DFT results

DFT (PBEsol) gives Zn migration along a Σ3 [1-10](112) symmetric tilt boundary of bcc-Mo (remark: the same calculation in r2SCAN missed its lab check) a migration barrier of the pair of substitutional Zn and a vacancy on Mo sites (along [1-10]) of 1.44 eV and a migration barrier of the pair of substitutional Zn and a vacancy on Mo sites (along [11-1]) of 1.24 eV.